Compound, Symmetry, Functional, Remark, "Near-Fermi-level density of states (DOS, window half-width ≈ 0.2 eV) [states/eV per atom]"
CoAl8, I4/mmm, HSE12s, -, 0.439
RbCuGaF6, P312, GGA-PBEsol, "doubtful: the average over energy may be far from the value at the Fermi level itself, and can even change the other way", 0.584
NdAs2O4Cl, P4/mmm, GGA-PBEsol, "doubtful: the average over energy may be far from the value at the Fermi level itself, and can even change the other way", 0.751
MgTaCu4, F-43m, r²SCAN, -, 0.625